We ran hybrid DFT (HSE06) on the (100) surface of V5Ga3 in I-4m2 (7.3 Å film) and found that its N(E) within ~0.2 eV of E$_F$ is 0.434 states/eV per atom.
We ran hybrid DFT (HSE06) on HgSe in Pmn21 and found that its computed energy band gap is 0.72 eV. Measurements on HgSe (F-43m) find a band gap of 0.0 eV (zero-gap material).
When ordered PdAl$_{0.875}$Ga$_{0.125}$ in Fd-3m (distant pair) is calculated with HSEsol (remark: doubtful: it includes the strain energy of another functional's geometry), the pairwise interaction energy ΔE$_{int}$ (positive = repulsive) is 0.017 eV.
When ordered Sc$_{0.25}$In$_{0.25}$Al$_{0.5}$N in R-3m is calculated with r2SCAN+D3(BJ), the relative permittivity ε$_r$ (electronic contribution, averaged over directions) is 6.811 and the n$_{avg}$ (long-wavelength limit, mean over directions) is 2.610.
When WZnCd$_2$O$_6$ in P2$_1$/c is calculated with DFT (PBEsol), the directional harmonic mean hole mass ⟨1/m$_h$*⟩⁻¹ is 0.685 m₀, the Hill-averaged shear modulus G$_H$ is 54.50 GPa, the Hill-averaged Young's modulus is 147.4 GPa, the Voigt-Reuss-Hill Poisson ratio ν$_{VRH}$ is 0.352 and the longitudinal wave velocity of the polycrystalline aggregate is 5.360 km s⁻¹.
We ran EAM (force field) on Au$_2$AgPd$_4$ in C2/c and found that its mean atomic volume is 15.6 Å^3/atom.
We ran AM05 on the (100) surface of Pb4GeTe5 in I4 (15.0 Å film) (remark: doubtful: it includes the strain energy of another functional's geometry) and found that its surface energy is 0.24 J m⁻².
We ran DFT (r2SCAN) on Mo$_5$Sc (100) in C2/m (film 14.3 angstroms in thickness) and found that its surface energy is 3.12 J m⁻².